Simulation summary

| compound | case | theory | remark | result |
|---|---|---|---|---|
| an antiparallel bilayer of MoSe2 on WSe2 in AbA CbC stacking | sites lettered from the bottom, anions in capitals, strained to a common lattice, doped by two symmetric gates, carriers at 300 K, atoms held fixed | rev-vdW-DF2 with spin-orbit coupling | not checked against measurements | layer-resolved hole fraction (layer 1 from the bottom, nh = 3×10¹³ cm⁻²) 0.82; layer-resolved hole fraction (layer 2 from the bottom, nh = 3×10¹³ cm⁻²) 0.18; layer-resolved hole fraction (layer 1 from the bottom, nh = 1×10¹³ cm⁻²) 0.98; layer-resolved hole fraction (layer 2 from the bottom, nh = 1×10¹³ cm⁻²) 0.02; layer-resolved hole fraction (layer 1 from the bottom, nh = 0.3×10¹³ cm⁻²) 0.99; layer-resolved hole fraction (layer 2 from the bottom, nh = 0.3×10¹³ cm⁻²) 0.01 |
| parallel-stacked bilayer WS2 in AbA BcB registry | site letters run upward, cations lowercase and anions uppercase, doped between two symmetric gate electrodes, Fermi statistics at 300 K, nuclei fixed | r2SCAN+rVV10 | not checked against measurements | layer-resolved hole fraction (layer 1 from the bottom, nh = 3×10¹³ cm⁻²) 0.47; layer-resolved hole fraction (layer 2 from the bottom, nh = 3×10¹³ cm⁻²) 0.53; layer-resolved hole fraction (layer 1 from the bottom, nh = 1×10¹³ cm⁻²) 0.47; layer-resolved hole fraction (layer 2 from the bottom, nh = 1×10¹³ cm⁻²) 0.53; layer-resolved hole fraction (layer 1 from the bottom, nh = 0.3×10¹³ cm⁻²) 0.47; layer-resolved hole fraction (layer 2 from the bottom, nh = 0.3×10¹³ cm⁻²) 0.53 |
| 4-layer stack of BN in Ab Bc Ca Ab stacking | site letters run upward, cations lowercase and anions uppercase, doped between two symmetric gate electrodes, Fermi statistics at 300 K, nuclei fixed | r2SCAN+rVV10 | not checked against measurements | layer-resolved hole fraction (layer 1 from the bottom, nh = 3×10¹³ cm⁻²) 0.56; layer-resolved hole fraction (layer 2 from the bottom, nh = 3×10¹³ cm⁻²) 0.12; layer-resolved hole fraction (layer 3 from the bottom, nh = 3×10¹³ cm⁻²) 0.09; layer-resolved hole fraction (layer 4 from the bottom, nh = 3×10¹³ cm⁻²) 0.23; layer-resolved hole fraction (layer 1 from the bottom, nh = 1×10¹³ cm⁻²) 0.75; layer-resolved hole fraction (layer 2 from the bottom, nh = 1×10¹³ cm⁻²) 0.17 |
| 4-layer stack of H-MoTe2 in AbA BcB CaC AbA stacking | site letters run upward, cations lowercase and anions uppercase, doped between two symmetric gate electrodes, Fermi statistics at 300 K, nuclei fixed | rev-vdW-DF2 | not checked against measurements | layer-resolved hole fraction (layer 1 from the bottom, nh = 3×10¹³ cm⁻²) 0.17; layer-resolved hole fraction (layer 2 from the bottom, nh = 3×10¹³ cm⁻²) 0.18; layer-resolved hole fraction (layer 3 from the bottom, nh = 3×10¹³ cm⁻²) 0.24; layer-resolved hole fraction (layer 4 from the bottom, nh = 3×10¹³ cm⁻²) 0.41; layer-resolved hole fraction (layer 1 from the bottom, nh = 1×10¹³ cm⁻²) 0.05; layer-resolved hole fraction (layer 2 from the bottom, nh = 1×10¹³ cm⁻²) 0.15 |
| parallel-aligned GaSe homobilayer with AbbA-BccB stacking order | site letters run upward, cations lowercase and anions uppercase, doped between two symmetric gate electrodes, Fermi statistics at 300 K, nuclei fixed | rev-vdW-DF2 | not checked against measurements | layer-resolved hole fraction (layer 1 from the bottom, nh = 3×10¹³ cm⁻²) 0.49; layer-resolved hole fraction (layer 2 from the bottom, nh = 3×10¹³ cm⁻²) 0.51; layer-resolved hole fraction (layer 1 from the bottom, nh = 1×10¹³ cm⁻²) 0.49; layer-resolved hole fraction (layer 2 from the bottom, nh = 1×10¹³ cm⁻²) 0.51; layer-resolved hole fraction (layer 1 from the bottom, nh = 0.3×10¹³ cm⁻²) 0.49; layer-resolved hole fraction (layer 2 from the bottom, nh = 0.3×10¹³ cm⁻²) 0.51 |
| a 3-layer stack of MoSe2 in AbA BcB CaC stacking | sites lettered from the bottom, anions in capitals, doped by two symmetric gates, carriers at 300 K, atoms held fixed | r2SCAN+rVV10 | not checked against measurements | layer-resolved hole fraction (layer 1 from the bottom, nh = 3×10¹³ cm⁻²) 0.19; layer-resolved hole fraction (layer 2 from the bottom, nh = 3×10¹³ cm⁻²) 0.51; layer-resolved hole fraction (layer 3 from the bottom, nh = 3×10¹³ cm⁻²) 0.29; layer-resolved hole fraction (layer 1 from the bottom, nh = 1×10¹³ cm⁻²) 0.16; layer-resolved hole fraction (layer 2 from the bottom, nh = 1×10¹³ cm⁻²) 0.56; layer-resolved hole fraction (layer 3 from the bottom, nh = 1×10¹³ cm⁻²) 0.28 |
| few-layer MoS2 (N = 3, stacking order AbA BcB AbA) | site letters run upward, cations lowercase and anions uppercase, doped between two symmetric gate electrodes, Fermi statistics at 300 K, nuclei fixed | DFT-LDA | not checked against measurements | layer-resolved hole fraction (layer 1 from the bottom, nh = 3×10¹³ cm⁻²) 0.21; layer-resolved hole fraction (layer 2 from the bottom, nh = 3×10¹³ cm⁻²) 0.57; layer-resolved hole fraction (layer 3 from the bottom, nh = 3×10¹³ cm⁻²) 0.21; layer-resolved hole fraction (layer 1 from the bottom, nh = 1×10¹³ cm⁻²) 0.20; layer-resolved hole fraction (layer 2 from the bottom, nh = 1×10¹³ cm⁻²) 0.60; layer-resolved hole fraction (layer 3 from the bottom, nh = 1×10¹³ cm⁻²) 0.20 |
| WSSe/WSSe bilayer (AbA BcB, bottom layer S-W-Se, top layer Se-W-S, both read upward) | site letters run upward, cations lowercase and anions uppercase, doped between two symmetric gate electrodes, Fermi statistics at 300 K, nuclei fixed | r2SCAN+rVV10 | not checked against measurements | layer-resolved hole fraction (layer 1 from the bottom, nh = 3×10¹³ cm⁻²) 0.47; layer-resolved hole fraction (layer 2 from the bottom, nh = 3×10¹³ cm⁻²) 0.53; layer-resolved hole fraction (layer 1 from the bottom, nh = 1×10¹³ cm⁻²) 0.46; layer-resolved hole fraction (layer 2 from the bottom, nh = 1×10¹³ cm⁻²) 0.54; layer-resolved hole fraction (layer 1 from the bottom, nh = 0.3×10¹³ cm⁻²) 0.45; layer-resolved hole fraction (layer 2 from the bottom, nh = 0.3×10¹³ cm⁻²) 0.55 |
| a bilayer of α-In2Se3 (fourfold side down) on α-In2Se3 (fourfold side up) in AcBbA BcCaB stacking | sites lettered from the bottom, anions in capitals, doped by two symmetric gates, carriers at 300 K, atoms held fixed | DFT-LDA | not checked against measurements | layer-resolved hole fraction (layer 1 from the bottom, nh = 3×10¹³ cm⁻²) 0.48; layer-resolved hole fraction (layer 2 from the bottom, nh = 3×10¹³ cm⁻²) 0.52; layer-resolved hole fraction (layer 1 from the bottom, nh = 1×10¹³ cm⁻²) 0.46; layer-resolved hole fraction (layer 2 from the bottom, nh = 1×10¹³ cm⁻²) 0.54; layer-resolved hole fraction (layer 1 from the bottom, nh = 0.3×10¹³ cm⁻²) 0.41; layer-resolved hole fraction (layer 2 from the bottom, nh = 0.3×10¹³ cm⁻²) 0.59 |